Relaxed structures from a DFT study of the As vacancy at the perfect screw dislocation in GaAs (F-43m)

They can include metastable forms and reference structures, such as a clean host or a free molecule. Learned potentials proposed many of the starting structures, and made any amorphous part.

The defect in the dipole's cell (As287Ga288, charge +2), relaxed in r2SCAN:
575
Lattice="21.2493 -19.6576 2.0034 20.655 19.6576 -2.0062 0 0 16.0337" pbc="T T T"
Ga 30.113 10.236 -0.986
As 27.791 9.444 -0.773
Ga 13.836 6.891 -0.681
As 13.84 9.348 -0.749
As 25.482 6.183 -0.593
Ga 16.153 10.182 -0.598
Ga 23.125 10.261 -0.582
As 16.148 12.64 -0.554
Ga 25.43 13.554 -0.603
As 18.512 6.129 -0.514
Ga 20.822 6.969 -0.504
As 20.81 9.425 -0.538
As 23.112 12.719 -0.511
Ga 18.457 13.48 -0.471
Ga 18.542 3.676 -0.372
As 18.426 15.935 -0.311
Ga 20.727 16.787 -0.29
Ga 33.431 0.345 0.02
Ga 40.688 0.403 0.036
As 20.634 19.236 -0.022
Ga 5.777 0.481 0.113
As 25.744 -3.627 0.382
Ga 14.122 -2.949 0.381
As 5.682 2.922 0.387
Ga 35.978 3.627 0.435
Ga 28.054 -2.749 0.478
As 33.653 2.795 0.595
Ga 8 3.692 0.621
As 11.853 -3.877 0.692
As 8.007 6.16 0.735
Ga 11.813 -6.292 0.769
As 30.404 -6.951 0.852
Ga 31.306 6.948 0.873
As 10.334 9.397 0.986
As 31.294 9.405 0.967
As 9.461 -6.967 1.112
Ga 28.996 3.645 1.106
As 28.996 6.118 1.133
Ga 10.328 6.934 1.064
Ga 32.712 -6.156 1.2
Ga 12.662 10.174 1.207
As 32.688 -3.627 1.326
As 12.725 2.787 1.327
Ga 26.623 10.271 1.266
As 15.015 6.096 1.369
Ga 24.308 6.994 1.418
As 17.32 9.384 1.423
As 24.3 9.451 1.403
As 26.617 12.735 1.352
Ga 14.978 13.463 1.435
Ga 7.035 -2.768 1.525
As 26.687 2.899 1.511
Ga 15.028 3.637 1.514
As 21.995 6.16 1.505
Ga 17.33 6.927 1.467
Ga 19.634 10.221 1.468
As 19.618 12.677 1.528
Ga 21.929 13.517 1.518
As 4.733 -3.642 1.584
Ga 35.033 -2.874 1.608
Ga 22.02 3.705 1.635
As 10.708 -0.564 1.66
As 19.718 2.856 1.665
As 21.887 15.97 1.687
Ga 26.84 0.46 1.774
As 24.513 -0.385 1.938
As 34.81 -0.432 1.948
Ga 12.944 0.372 1.916
As 17.515 -0.445 2.016
Ga 2.263 0.437 2.007
Ga 19.811 0.409 1.956
Ga 37.171 0.391 2.032
As 6.946 -0.333 2.098
As 19.992 -16.804 2.299
Ga 22.299 -15.955 2.31
As 22.225 -3.675 2.284
Ga 17.574 -2.898 2.272
Ga 24.532 -2.827 2.319
As 22.281 -13.498 2.448
As 19.936 -6.976 2.442
Ga 22.248 -6.134 2.446
As 15.273 -3.745 2.401
As 37.159 2.83 2.394
Ga 4.527 3.728 2.407
Ga 17.629 -12.734 2.494
Ga 24.593 -12.664 2.519
As 17.626 -10.274 2.543
Ga 19.941 -9.436 2.494
Ga 15.282 -6.2 2.538
As 15.31 -13.567 2.59
As 24.594 -10.202 2.55
As 26.913 -6.905 2.612
As 29.249 -3.63 2.632
Ga 10.609 -2.91 2.611
Ga 26.906 -9.365 2.684
As 9.172 3.012 2.724
Ga 32.535 3.654 2.712
Ga 12.969 -9.474 2.753
As 12.97 -7.024 2.769
Ga 29.242 -6.109 2.803
As 32.478 6.112 2.825
Ga 30.116 10.243 3.019
Ga 9.066 0.606 3.069
As 11.521 6.107 3.135
As 33.917 -7.024 3.205
Ga 8.288 -6.098 3.18
As 30.159 2.999 3.164
Ga 11.522 3.639 3.229
Ga 27.811 6.95 3.189
As 27.799 9.421 3.222
Ga 13.838 6.921 3.332
As 13.827 9.386 3.266
As 8.31 -3.627 3.36
Ga 31.516 -2.942 3.406
As 25.484 6.172 3.406
Ga 16.147 10.197 3.41
Ga 23.12 10.253 3.423
Ga 25.424 13.546 3.396
Ga 25.498 3.72 3.526
As 18.503 6.118 3.493
Ga 20.816 6.96 3.502
As 20.806 9.417 3.468
As 16.133 12.656 3.456
As 23.108 12.71 3.493
Ga 18.446 13.49 3.541
As 36.205 -3.737 3.587
Ga 3.534 -2.834 3.648
As 16.219 2.815 3.576
Ga 18.53 3.661 3.634
Ga 38.51 -2.894 3.712
As 23.196 2.886 3.652
As 18.407 15.946 3.705
Ga 20.711 16.794 3.726
Ga 23.299 0.439 3.906
Ga 29.873 0.747 3.867
As 3.369 -0.395 3.997
As 21.005 -0.417 3.964
As 27.791 -0.399 3.967
As 38.424 -0.443 3.97
Ga 16.269 0.376 3.96
Ga 40.724 0.405 4.013
As 20.61 19.242 4.012
As 13.94 -0.478 4.065
Ga 5.64 0.438 4.077
Ga 33.929 0.41 4.126
As 23.471 -16.771 4.291
Ga 18.821 -15.993 4.334
As 18.746 -3.718 4.287
Ga 21.046 -2.867 4.254
Ga 18.767 -6.175 4.439
As 25.691 -3.648 4.402
Ga 14.077 -2.923 4.386
As 5.703 2.907 4.397
As 18.8 -13.536 4.478
As 25.758 -13.475 4.53
Ga 21.113 -12.696 4.461
As 21.106 -10.238 4.501
Ga 23.42 -9.403 4.538
As 16.458 -7.014 4.526
As 23.411 -6.943 4.479
Ga 28.01 -2.85 4.527
As 31.728 -0.614 4.504
Ga 35.998 3.652 4.463
Ga 14.151 -12.752 4.64
Ga 16.461 -9.469 4.563
Ga 25.724 -6.11 4.574
As 33.687 2.815 4.647
Ga 28.072 -12.66 4.701
As 14.148 -10.302 4.709
As 28.074 -10.206 4.709
As 11.743 -3.659 4.676
Ga 7.992 3.83 4.681
Ga 11.759 -6.145 4.768
As 7.985 6.253 4.759
Ga 30.4 -9.435 4.941
As 30.41 -6.978 4.863
Ga 31.299 6.947 4.892
As 10.337 9.407 4.997
As 31.29 9.406 4.972
As 9.451 -6.95 5.126
Ga 10.332 6.949 5.071
Ga 32.759 -6.306 5.209
As 28.97 6.173 5.191
As 32.804 -3.886 5.305
Ga 28.931 3.726 5.3
Ga 12.66 10.185 5.256
Ga 26.614 10.267 5.257
As 12.721 2.736 5.366
As 15.011 6.078 5.374
Ga 24.305 6.987 5.424
As 17.318 9.382 5.427
As 24.297 9.443 5.405
As 26.604 12.725 5.353
Ga 7.052 -2.809 5.5
Ga 15.029 3.612 5.531
As 21.993 6.155 5.508
Ga 17.327 6.92 5.476
Ga 19.634 10.22 5.474
As 19.62 12.679 5.533
Ga 14.972 13.452 5.465
Ga 21.933 13.52 5.523
As 4.737 -3.657 5.585
Ga 35.074 -2.943 5.62
As 26.627 2.917 5.56
Ga 22.018 3.701 5.642
Ga 9.03 0.554 5.677
As 19.715 2.854 5.667
As 21.894 15.978 5.691
Ga 19.802 0.404 5.92
Ga 26.626 0.484 5.923
As 17.515 -0.455 5.956
As 35.134 -0.498 6.001
As 6.818 -0.389 6.03
As 24.367 -0.395 5.989
Ga 12.854 0.331 6.131
Ga 2.255 0.436 6.058
Ga 37.377 0.384 6.055
As 19.999 -16.805 6.303
Ga 22.303 -15.961 6.314
As 22.198 -3.686 6.301
Ga 17.564 -2.904 6.263
Ga 24.496 -2.838 6.345
As 15.265 -3.754 6.38
As 37.195 2.82 6.399
Ga 4.524 3.725 6.391
As 22.284 -13.505 6.455
Ga 17.635 -12.725 6.506
Ga 24.595 -12.668 6.529
Ga 19.938 -9.436 6.506
As 19.926 -6.979 6.457
Ga 15.279 -6.208 6.532
Ga 22.235 -6.142 6.46
As 15.32 -13.554 6.613
As 17.625 -10.27 6.558
As 24.586 -10.213 6.558
As 26.894 -6.94 6.615
As 29.23 -3.686 6.63
Ga 12.964 -9.474 6.728
Ga 26.903 -9.399 6.687
As 12.961 -7.02 6.716
As 9.166 2.868 6.656
Ga 29.214 -6.145 6.799
Ga 10.608 -3.012 6.824
Ga 32.436 3.65 6.768
As 32.464 6.112 6.84
As 31.672 -0.645 7.023
Ga 30.111 10.24 7.031
As 10.696 -0.587 7.082
As 11.507 6.099 7.138
Ga 8.268 -6.108 7.197
Ga 31.569 -3.071 7.221
As 30.122 2.849 7.241
Ga 11.478 3.637 7.205
Ga 27.771 7.025 7.213
As 27.78 9.468 7.232
As 33.905 -7.018 7.283
Ga 13.837 6.89 7.339
As 13.84 9.347 7.273
As 8.268 -3.65 7.397
As 25.466 6.189 7.426
Ga 16.152 10.184 7.422
Ga 23.128 10.256 7.431
Ga 25.431 13.55 7.406
As 18.515 6.126 7.501
Ga 20.827 6.963 7.512
As 20.812 9.42 7.476
As 16.143 12.642 7.471
As 23.113 12.715 7.501
As 36.194 -3.754 7.639
As 16.248 2.819 7.594
Ga 18.547 3.671 7.646
Ga 25.47 3.74 7.577
Ga 18.452 13.482 7.551
Ga 38.494 -2.9 7.742
Ga 3.546 -2.827 7.652
As 23.17 2.892 7.674
As 18.413 15.937 7.717
Ga 20.715 16.787 7.734
As 27.757 -0.398 7.944
Ga 33.817 0.328 7.939
Ga 23.187 0.445 7.947
As 3.459 -0.383 8.018
As 20.91 -0.419 7.988
Ga 16.444 0.383 7.965
As 20.616 19.235 8.026
As 14.198 -0.499 8.053
As 38.419 -0.456 8.068
Ga 40.705 0.401 8.067
Ga 5.768 0.48 8.134
As 23.465 -16.769 8.305
Ga 18.837 -15.983 8.344
As 18.718 -3.717 8.297
Ga 21.016 -2.869 8.265
Ga 29.959 0.56 8.289
Ga 18.751 -6.174 8.45
As 25.677 -3.666 8.403
Ga 14.126 -2.949 8.397
As 5.68 2.921 8.406
Ga 35.977 3.62 8.449
As 18.809 -13.532 8.485
As 25.76 -13.476 8.543
Ga 21.119 -12.696 8.467
As 21.107 -10.241 8.51
Ga 23.418 -9.407 8.548
As 16.44 -7.009 8.538
As 23.405 -6.951 8.488
Ga 27.977 -2.816 8.487
Ga 16.448 -9.466 8.575
Ga 25.716 -6.121 8.576
As 33.669 2.746 8.612
Ga 7.998 3.691 8.639
Ga 14.135 -12.737 8.653
Ga 28.068 -12.64 8.746
As 14.126 -10.276 8.718
As 28.073 -10.19 8.736
As 11.855 -3.876 8.707
Ga 11.814 -6.29 8.785
As 8.006 6.158 8.753
As 30.4 -6.963 8.868
Ga 31.293 6.967 8.903
Ga 30.406 -9.427 8.954
As 10.335 9.394 9.003
As 31.295 9.422 8.985
As 9.461 -6.963 9.126
Ga 10.328 6.932 9.082
Ga 32.7 -6.153 9.238
Ga 28.95 3.832 9.221
As 28.948 6.253 9.183
Ga 12.663 10.171 9.234
As 12.729 2.786 9.345
Ga 26.618 10.282 9.285
As 32.673 -3.672 9.37
As 15.019 6.093 9.386
Ga 24.307 7 9.448
As 17.324 9.381 9.439
As 24.299 9.456 9.422
As 26.617 12.743 9.366
Ga 7.035 -2.768 9.54
Ga 15.033 3.634 9.532
As 21.996 6.159 9.528
Ga 17.334 6.924 9.485
Ga 19.638 10.218 9.484
As 19.621 12.674 9.544
Ga 14.972 13.465 9.465
Ga 21.931 13.513 9.533
As 4.734 -3.645 9.597
Ga 35.002 -2.915 9.634
As 26.664 2.914 9.552
As 10.714 -0.563 9.675
As 19.718 2.855 9.692
Ga 22.019 3.704 9.673
As 21.887 15.967 9.703
Ga 12.951 0.372 9.933
Ga 26.581 0.452 9.886
As 34.83 -0.484 10.021
As 17.514 -0.446 10.045
As 24.326 -0.394 9.985
Ga 2.249 0.434 10.04
Ga 19.807 0.409 10
As 6.947 -0.333 10.114
Ga 37.162 0.372 10.075
As 20 -16.805 10.319
Ga 22.303 -15.955 10.33
As 22.186 -3.69 10.303
Ga 17.574 -2.899 10.295
Ga 24.479 -2.833 10.336
As 15.273 -3.744 10.42
As 37.157 2.818 10.408
Ga 4.525 3.727 10.427
As 22.282 -13.5 10.466
Ga 17.627 -12.738 10.51
Ga 24.593 -12.665 10.538
Ga 19.934 -9.442 10.512
As 19.922 -6.985 10.461
Ga 22.23 -6.145 10.465
As 15.312 -13.575 10.607
As 17.621 -10.279 10.561
As 24.59 -10.206 10.568
As 26.904 -6.911 10.623
Ga 15.283 -6.198 10.557
As 29.242 -3.636 10.6
Ga 10.612 -2.908 10.627
Ga 26.902 -9.369 10.7
As 9.173 3.012 10.74
Ga 32.481 3.654 10.735
Ga 12.97 -9.466 10.772
As 12.972 -7.018 10.787
Ga 29.228 -6.104 10.801
Ga 30.057 0.592 10.822
As 32.485 6.116 10.832
Ga 30.117 10.261 11.039
Ga 9.069 0.606 11.083
As 33.916 -7.031 11.227
Ga 8.29 -6.093 11.195
As 30.135 3.006 11.152
Ga 11.523 3.638 11.246
As 11.523 6.106 11.152
Ga 27.791 7.015 11.247
As 13.832 9.379 11.285
As 27.791 9.469 11.259
As 8.313 -3.624 11.374
Ga 31.48 -2.801 11.38
As 25.481 6.187 11.441
Ga 13.841 6.915 11.35
Ga 16.151 10.193 11.428
Ga 23.123 10.255 11.444
Ga 25.428 13.544 11.416
As 18.506 6.117 11.513
Ga 20.818 6.96 11.524
As 20.809 9.416 11.486
As 16.139 12.651 11.474
As 23.111 12.71 11.51
As 36.183 -3.736 11.628
As 16.222 2.815 11.598
Ga 25.51 3.73 11.559
Ga 18.451 13.488 11.557
Ga 38.485 -2.895 11.74
Ga 3.536 -2.839 11.664
As 23.206 2.893 11.692
Ga 18.532 3.661 11.66
As 18.407 15.944 11.719
Ga 20.711 16.791 11.742
As 27.91 -0.298 11.835
As 3.372 -0.399 12.017
As 21.002 -0.411 12.027
As 38.354 -0.45 12.046
Ga 16.272 0.377 11.988
Ga 23.292 0.448 12.005
As 20.606 19.24 12.03
As 13.943 -0.476 12.086
Ga 5.642 0.437 12.094
Ga 40.672 0.398 12.061
Ga 33.702 0.322 12.163
As 23.469 -16.773 12.314
Ga 18.815 -15.997 12.349
As 18.747 -3.716 12.313
Ga 21.046 -2.862 12.286
As 25.674 -3.637 12.403
Ga 14.081 -2.92 12.406
Ga 27.945 -2.724 12.379
As 31.44 -0.534 12.442
As 5.703 2.906 12.414
As 18.8 -13.54 12.494
As 25.758 -13.475 12.549
Ga 21.112 -12.697 12.478
As 21.106 -10.238 12.519
As 16.46 -7.011 12.546
As 23.412 -6.939 12.494
Ga 18.768 -6.172 12.461
Ga 35.972 3.635 12.465
Ga 16.463 -9.466 12.582
Ga 23.42 -9.399 12.555
Ga 25.725 -6.098 12.579
As 33.673 2.784 12.636
Ga 14.151 -12.747 12.653
Ga 28.073 -12.658 12.719
As 14.152 -10.297 12.725
As 28.076 -10.203 12.725
As 11.745 -3.653 12.694
Ga 7.993 3.831 12.698
Ga 11.762 -6.137 12.786
As 7.986 6.254 12.775
As 30.412 -6.969 12.865
Ga 31.303 6.965 12.894
Ga 30.402 -9.429 12.954
As 10.337 9.412 13.01
As 31.297 9.42 12.984
As 9.453 -6.936 13.144
Ga 10.332 6.951 13.086
Ga 32.754 -6.281 13.216
Ga 29 3.722 13.231
As 28.986 6.178 13.201
As 32.786 -3.835 13.261
Ga 12.661 10.186 13.267
Ga 26.614 10.277 13.298
As 12.719 2.736 13.383
As 15.012 6.076 13.391
As 17.321 9.38 13.443
As 24.296 9.451 13.431
As 26.604 12.732 13.383
Ga 7.056 -2.81 13.515
Ga 15.027 3.611 13.549
As 21.994 6.161 13.534
Ga 17.326 6.919 13.493
Ga 24.305 6.995 13.45
Ga 19.636 10.22 13.491
As 19.625 12.678 13.548
Ga 14.978 13.455 13.478
Ga 21.938 13.52 13.54
As 4.742 -3.659 13.601
As 26.7 2.916 13.566
Ga 35.042 -2.91 13.659
Ga 9.033 0.554 13.69
As 19.72 2.857 13.694
Ga 22.022 3.707 13.669
As 21.902 15.976 13.703
Ga 26.9 0.475 13.92
As 17.519 -0.451 13.99
As 6.823 -0.39 14.044
As 24.549 -0.357 14.024
Ga 19.806 0.408 13.969
As 34.895 -0.49 14.109
Ga 12.85 0.331 14.149
Ga 2.254 0.436 14.073
Ga 37.199 0.366 14.119
As 19.986 -16.808 14.324
Ga 22.294 -15.964 14.333
As 22.23 -3.666 14.323
Ga 17.569 -2.899 14.288
As 15.269 -3.749 14.401
Ga 24.532 -2.8 14.366
As 37.16 2.815 14.415
Ga 4.523 3.727 14.407
As 22.282 -13.505 14.473
Ga 17.631 -12.728 14.52
Ga 24.595 -12.664 14.547
Ga 19.942 -9.43 14.524
As 19.939 -6.971 14.475
Ga 22.251 -6.126 14.478
As 15.318 -13.563 14.622
As 17.629 -10.269 14.574
As 24.591 -10.205 14.574
As 26.904 -6.923 14.624
Ga 15.284 -6.203 14.551
As 29.181 -3.652 14.588
Ga 12.97 -9.465 14.742
Ga 26.911 -9.389 14.701
As 12.965 -7.013 14.733
As 9.167 2.868 14.671
Ga 32.489 3.702 14.722
Ga 29.231 -6.137 14.805
Ga 10.608 -3.011 14.842
As 32.486 6.147 14.839
As 10.693 -0.586 15.1
As 30.239 2.758 15.097
Ga 8.269 -6.105 15.219
Ga 31.508 -3.302 15.204
Ga 30.852 0.275 15.185
Ga 11.476 3.638 15.22
As 11.506 6.101 15.154
Ga 27.801 6.991 15.231
As 33.909 -7.011 15.281
As 8.268 -3.648 15.417
Ga 25.5 3.73 15.548
As 36.194 -3.748 15.649
As 16.243 2.822 15.611
Ga 3.552 -2.828 15.666
As 23.198 2.889 15.687
Ga 38.496 -2.901 15.755
As 28.287 -0.339 15.932
As 3.47 -0.383 16.026
As 20.984 -0.406 16.009
Ga 16.432 0.385 15.984
Ga 23.294 0.439 15.958
As 14.189 -0.499 16.071
As 38.392 -0.455 16.063
As 23.464 -16.769 16.322
As 18.738 -3.707 16.316
Ga 21.041 -2.857 16.285
Ga 18.814 -15.994 16.36
As 18.802 -13.537 16.501
Ga 21.115 -12.695 16.483
As 21.114 -10.235 16.526
As 23.432 -6.93 16.503
Ga 18.762 -6.164 16.466
As 25.761 -13.473 16.559
Ga 16.458 -9.456 16.59
Ga 23.428 -9.393 16.564
As 16.451 -7 16.555
Ga 25.75 -6.091 16.593
Ga 14.153 -12.72 16.66
As 14.137 -10.263 16.732
Ga 28.07 -12.636 16.762
As 28.076 -10.183 16.752
Ga 30.411 -9.423 16.97
